bixbyite In₂O₃ [No. 206], Ge-for-In substitution complexed with a Zn-for-In substitution, charge 0, on the In site with 6 O at 2.18 Å and the In site with 6 O at 2.13 to 2.23 Å, atom: Zn with 6 O at 2.03 to 2.55 Å, part of the defect / r2SCAN ΔSCF (remark: such values missed their lab check, which had only other elements) / core-level Zn 2p binding-energy shift (relative to Zn on In's site at charge -1): 0.54 eV / initial-state part of the Zn 2p shift (relative to Zn on In's site at charge -1): 0.60 eV / final-state (screening) part of the Zn 2p shift (relative to Zn on In's site at charge -1): -0.06 eV
Al1 N1, Zn-for-Al substitution, charge 0, spin 1/2, about C3v symmetry, nucleus: Al with 4 N at 1.89 to 1.90 Å, 4.91 Å from the atom with the most spin, mean of 3 alike / r2SCAN on HSE06 geometries / quadrupole coupling eQVzz/h of ²⁷Al: 1.23 MHz / net spin on the atom (in its Voronoi cell): 0.003 electrons
the gas-phase abstraction Ta(CH3O)5 + CH3 → Ta(CH3O)4(HCHO) + CH4 / transition-state theory with Eckart tunneling on r2SCAN-D4//ωB97X-D3(BJ) (remark: not checked against measurements) / log10 of the rate constant in cm³ molecule⁻¹ s⁻¹ (100 °C, high-pressure limit): -16.6 / log10 of the rate constant in cm³ molecule⁻¹ s⁻¹ (200 °C, high-pressure limit): -16.1 / log10 of the rate constant in cm³ molecule⁻¹ s⁻¹ (300 °C, high-pressure limit): -15.7 / log10 of the rate constant in cm³ molecule⁻¹ s⁻¹ (400 °C, high-pressure limit): -15.3
(101̄0)-oriented GaN with an otherwise clean surface and +1.5% in-plane biaxial strain, reaction NH3(g) + CH3* → NH2* + CH4(g) (exchange with a surface group; the molecule's H atom bonds to the surface group's C atom, and the rest of the molecule stays on the surface) at a surface Ga atom, a neighbouring N bears H, 1.35 nm² cell / r2SCAN+rVV10 / Bader charge of the reacting Ga atom at the transition state: 1.66 e / Bader charge of the reacting C atom at the transition state: -0.45 e / Bader charge of the reacting N atom at the transition state: -1.26 e / Bader charge of the reacting H atom at the transition state: 0.34 e
Hf₀.₅Zr₀.₅O₂ + 12.5 at.% La (cation basis), orthorhombic Pbca, antipolar, with 3.12% of O sites empty to balance the dopant charge, clamped to the polar phase's (111) plane at -2% biaxial strain, in its own lowest orientation, one quasi-random Hf14Zr14La4O62 cell / HSE06 on r2SCAN+rVV10 geometries (remark: not checked against measurements) / calculated band gap (counting any defect levels): 5.4 eV
one hydrogen atom incorporated substitutionally on the silicon sublattice of tetragonal MoSi₂ at 2.3 Å below the Mo/Si-terminated (110) surface, H sits at the side of the vacancy, whose formation is included / RPBE on rescaled rev-vdW-DF2 geometries (remark: the same calculation in rev-vdW-DF2 missed its lab check on pure metals) / substitution energy (H taken from gaseous ½ H2, Si returned to solid Si): 2.64 eV / segregation energy (from the like site 4.5 Å deep, negative if this site is favored): 0.35 eV
clean GaP(110) surface, reaction Be (adatom) + Ga (top layer) → Be (top layer) + Ga (adatom) (incorporation of an adatom), 1.25 nm² cell / r2SCAN+rVV10 (remark: not checked against measurements) / incorporation energy (negative if favourable): -1.29 eV
Hf1 O4 Zr1 [No. 65], Li-for-Zr substitution / DD-RSH-CAM (remark: a further charge may be stable) / highest stable charge: 3 e / lowest stable charge: -3 e
the reaction Al(CH3)3* → Al(CH3)2* + CH3* on Al/Sc-terminated Al3Sc(111) precovered with 2.5 acac per nm², 2.03 nm² cell, acac: acetylacetonate / harmonic transition-state theory on r2SCAN+rVV10//rev-vdW-DF2 (remark: the same calculation in rev-vdW-DF2 missed its lab check on clean surfaces' barriers; the layer rearranges into a higher form than its reference, and a lower one may exist) / log10 of the forward rate constant in s⁻¹ (200 °C): 6.5 / log10 of the forward rate constant in s⁻¹ (300 °C): 7.6 / log10 of the forward rate constant in s⁻¹ (400 °C): 8.3 / log10 of the backward rate constant in s⁻¹ (300 °C, per site at unit coverages): 4.4 / log10 of the reaction probability per collision from the gas (300 °C, if the layer doesn't block it): -3.5
4H-SiC(0001̄):H (one H per top C atom) following adsorption of 4.1 HF per square nanometre, 0.98 nm² cell / rev-vdW-DF2//r2SCAN+rVV10 (remark: a rebuilt layer, which a real surface needn't reach; on the hexagonally stacked one of this polytype's two terraces; r2SCAN+rVV10 missed its lab check on level shifts) / shift of the vacuum level from the unmodified surface (against the potential deep in the slab): 1.24 eV
Ga1 P1, native Ga interstitial, net spin 1 μB at charge 0 and 0 μB at charge -1 / HSE06 hybrid DFT (remark: one charge is never the lowest (negative U); such energies were too low in their lab check) / vertical emission energy if radiative (electron capture at charge 0): 0.31 eV / vertical photoionization energy (electron release from charge -1): 0.82 eV / vertical emission energy if radiative (hole capture at charge -1): 1.44 eV / vertical photoionization energy (hole release from charge 0): 1.95 eV
reaction Ir(EtCp)(cod)* → Ir(cod)* + (EtCp)* on Ir(211) precovered with 5.5 H per nm², 1.82 nm² cell, cod: 1,5-cyclooctadiene / RPBE//rev-vdW-DF2 (remark: the barrier may be far too high, as the path may not begin at the reactant's lowest pose; any barrier to entering the layer is left out; DFT didn't follow the whole path) / energy of the transition state relative to the gas-phase reactant: 1.45 eV
rhodium (111) surface, bare before adsorption, with 12.1 × 10¹⁴ F atoms/cm² adsorbed, 0.75 nm² cell / r2SCAN+rVV10 (remark: a rebuilt layer, which a real surface needn't reach; r2SCAN+rVV10's magnetism here may be an artefact) / mean Bader charge (added F bonded to 2 Rh): -0.58 e / mean F-Rh bond length (added F bonded to 2 Rh): 2.059 Å
Si₃N₄/GaN system (polar GaN orientations), N atom (bonded to 3 Si at 1.69 to 2.08 Å; 2.3 Å from the defect's centre; 3.1 Å into the amorphous Si3N4 from the interface at the N face (000-1) of GaN) at interstitial H (charge -1; 1.0 Å into the amorphous Si3N4 from the interface at the N face (000-1) of GaN) in a stack / r2SCAN ΔSCF on HSE06 geometries (remark: atoms' shifts narrowly missed their lab check; one small model of the interface; includes this model's interface dipole) / core-level N 1s binding-energy shift (relative to the mean line inside the GaN without the defect): -1.04 eV
bilayer of H-MoSeTe (Te-Mo-Se from the bottom) on H-MoSeTe (Se-Mo-Te from the bottom) in AbA CbC stacking, sites lettered from the bottom, anions in capitals / r2SCAN+rVV10 (remark: not checked against measurements) / energy relative to AbA BaB stacking: 39.78 meV per unit cell / interlayer spacing between the facing atomic planes: 3.845 Å / interlayer shear mode of rigid layers: 7.3 cm-1 / interlayer breathing mode of rigid layers: 22.8 cm-1
bare Ru(0001), ordered monolayer of the phosphonic acid C18H39O3P (R-PO(OH)2 → RPO3* + H2, R = octadecyl), 4.54 molecules per nm², 2 per cell / r2SCAN+rVV10 on rev-vdW-DF2 geometries (remark: not checked against measurements) / reaction energy per molecule (from the uncoated surface and the gas, negative if favourable): -3.69 eV / work function of the uncoated surface: 5.16 eV
amorphous Ga-Zn-O with Ga:Zn = 2:1, Ga atom (bonded to 4 O; 2.69 Å from the defect) at interstitial H (charge +1; as a hydroxyl; nearest metals Ga at 2.3 Å, Ga at 2.6 Å, Ga at 2.7 Å, Ga at 3.1 Å and Ga at 3.3 Å) / HSE06 on r2SCAN geometries (remark: such values missed their lab check; a learned potential made the glass; includes a lasting rearrangement of the glass) / quadrupole coupling C_Q of ⁷¹Ga: -13.1 MHz
MgO [Fm-3m], Ga on Mg's site next to Ga on Mg's site, charge +1, spin 1/2, about C2v symmetry, nucleus: O with 1 Ga at 2.07 Å and 5 Mg at 2.09 to 2.13 Å, 2.07 Å from the atom with the most spin, mean of 2 alike / DD-PBE0 on HSE06 geometries (remark: this charge is never the stable one) / isotropic ¹⁷O hyperfine coupling a: -116 MHz / axial ¹⁷O hyperfine coupling b (A∥ = a + 2b): -10.2 MHz / quadrupole coupling eQVzz/h of ¹⁷O: -1.60 MHz / net spin on the atom (in its Voronoi cell): 0.069 electrons
tetragonal Mg1 Se2 Zn1 [No. 115], interstitial Ar atom, an ordered alloy, with the pure elements as reservoirs / rev-vdW-DF2 with HSE06 band edges (remark: a lower state may be missing; not checked against measurements) / formation energy with Fermi level in mid gap: 2.97 eV / most stable charge with Fermi level in mid gap: 0.00 e
amorphous Ga-Zn-O with Ga:Zn = 1:2, O atom (bonded to 1 Ga and 3 Zn; 3.97 Å from the defect) at interstitial H (charge +1; as a hydroxyl; nearest metals Zn at 2.3 Å, Zn at 2.5 Å, Ga at 2.6 Å, Zn at 2.8 Å and Ga at 2.9 Å) / LAK on r2SCAN geometries (remark: such values missed their lab check; a learned potential made the glass; includes a lasting rearrangement of the glass) / quadrupole coupling C_Q of ¹⁷O: -2.99 MHz
F-terminated Si(100)-(2×1) (one F per dimer atom), etch step (*Si)2(*SiF)SiF + CF3(g) → (*Si)(*SiF)SiF(CF3) + *Si• (CF3• breaking the Si-Si back bond), 1.18 nm² cell / transition-state theory on RPBE//r2SCAN+rVV10 (remark: r2SCAN+rVV10 missed its lab check on barriers; a lower path may exist; for an etchant aimed at that atom, though a free one may go elsewhere; semilocal DFT tends to lower or remove radicals' barriers) / log10 of the rate of crossing the barrier in s⁻¹ (from the gas at 1 Torr, per free site, 25 °C): -15.6 / log10 of the rate of crossing the barrier in s⁻¹ (from the gas at 1 Torr, per free site, 250 °C): -8.3 / log10 of the rate of crossing the barrier in s⁻¹ (from the gas at 1 Torr, per free site, 600 °C): -4.2
m-HfO₂(1̄11) bearing 2.3 nm⁻² terminal and 2.3 nm⁻² bridging OH, then with Br substituted for OH at 0.8 nm⁻², recoil ejection of Br from the surface, kick along the outward normal to the Br atom, which has 3 Br-Hf bonds to the surface and is outermost, 1.31 nm² cell at 0 K, one trajectory after a recoil of 5.641 eV / r2SCAN molecular dynamics / greatest force pulling the Br back: 1.35 eV/Å / rise of the Br at the greatest force: 0.69 Å / angle of its flight from the normal (as the Br comes clear): 1 degrees / kinetic energy of its lateral motion (as the Br comes clear): 0.00 eV / kinetic energy of the slab (as the Br comes clear): 0.11 eV / largest displacement in the slab (as the Br comes clear): 0.48 Å
amorphous In-Zn-O with In:Zn = 5:1, In atom (bonded to 5 O at 2.06 to 2.21 Å) (the higher in coupling of 2 such), defect-free, quenched sample 6 / r2SCAN with semicore states (remark: such values missed their lab check, which had only other elements; a learned potential made the glass) / quadrupole coupling C_Q of ¹¹⁵In: 373 MHz
a-In–Ga–Zn–O with cation ratio In:Ga:Zn = 2:1:3, In atom (neighbours O at 2.10, 2.11, 2.15, 2.27 and 2.41 Å; H at 1.90 Å; nearest metal In at 3.17 Å; 1.9 Å from the defect) at an O vacancy holding one H (charge -1; as H on metal; the missing O was bonded to 2 In and 2 Zn; nearest metals In at 2.2 Å, In at 2.3 Å, Zn at 2.4 Å, Ga at 2.9 Å and Zn at 3.0 Å) / LAK ΔSCF on r2SCAN geometries (remark: not checked against measurements; a learned potential made the glass; it may ionize in a larger cell; metals trap two of the electrons, and in HSE06 such forms are almost never as stable as charge +1; without the cell's charged background, about 0.2 eV higher per unit of positive charge) / core-level In 3d binding-energy shift (relative to its element's mean in the defect-free film): -0.35 eV
substitutional Si (for Co) at the B20-CoSi/bcc-Ta (001)/(110) coincidence interface, substituting on the most compressed Co site, one antisite atom per 1.15 nm², matched at 6:15 surface cells, rotated by 1°, Ta strained by 2.7% and -3.2% / r2SCAN meta-GGA (remark: not checked against measurements; an idealized interface, with no sites tried inside the Ta; r2SCAN probably overstates its magnetism; the host has moments that may be an artifact; the interface was relaxed in a higher electronic state) / segregation energy from a substitutional site in bulk CoSi (negative if bound): -0.30 eV
α-Ga₂O₃ (R-3c) with a 3.12% Si fraction on the Ga sublattice (1.3×10²¹ cm⁻³), periodic array of neutral dopants, at the undoped r2SCAN lattice, no spin-orbit coupling / LAK on r2SCAN geometries (remark: not checked against measurements) / shift of the valence band edge on doping (aligned at the host's cores): -0.013 eV / spectral weight kept by the valence band edge: 95 % / share of the valence band edge on Si: 0.0 % / shift of the conduction band edge on doping (aligned at the host's cores): -0.079 eV / spectral weight kept by the conduction band edge: 99 % / share of the conduction band edge on Si: 1.1 %
InAlP2 [P-4m2], Cu on In's site / r2SCAN with HSE06 band edges + a polaron self-interaction correction (remark: such peaks were too low in GaN; this method missed its lab check on levels) / emission peak if radiative (electron capture at charge -1): 0.89 eV
reaction W(C6H6)2(g) + 15 O3(g) → W(s) + C6H6(g) + 6 CO2(g) + 15 O2(g) + 3 H2O(g) / CCSD(T) with measured sublimation enthalpies / reaction enthalpy at 298 K: -58.36 eV
cubic Al [No. 225], vacancy-trapped bromine, vacancies in equilibrium, under 1 bar of Br2, if no compound forms / RPBE on rescaled r2SCAN geometries (remark: not checked against measurements) / log10 of the solubility in Br atoms per host atom (100 °C): -32.8 / log10 of the solubility in Br atoms per host atom (400 °C): -19.9 / log10 of the solubility in Br atoms per host atom (800 °C): -13.8
2H-MoTe₂ (space group P63/mmc) with Sb replacing 2.08% of the Te atoms (5.4×10²⁰ cm⁻³), bulk layered crystal, periodic array of neutral dopants, at the undoped r2SCAN+rVV10 lattice, no spin-orbit coupling / TASK on r2SCAN+rVV10 geometries (remark: not checked against measurements) / Fermi level below the valence band edge (undoped host with as many holes in rigid bands): 0.131 eV / density of states at the Fermi level (undoped host with as many holes in rigid bands): 7.9e+21 per eV per cm³
Zn substituting for Hf near the a-HfO₂/a-InGa₃Zn₂O₈ interface, 0.1 Å into the amorphous InGa3Zn2O8 from interface 1, at a site bonded to 6 O / TASK (remark: one site in one model; includes a wider rearrangement of the stack; not converged with the cell's size; its depth differs with its charge; the same calculation in HSE06 missed its lab check) / effective correlation energy U (charge -1): 0.25 eV
reaction Zr(N(CH3)2)3Cp(g) + 4 SiH3Cl(g) → ZrSi2(s) + CpH(g) + 3 CH3NCH2(g) + 2 SiCl2(g) + 7 H2(g) / optB88-vdW//rev-vdW-DF2 (remark: this method missed its lab check, putting depositions too far uphill) / electronic reaction energy: 6.82 eV / reaction free energy with each gas at 1 bar (200 °C): 1.09 eV / reaction free energy with each gas at 1 bar (300 °C): 0.05 eV / reaction free energy with each gas at 1 bar (400 °C): -0.99 eV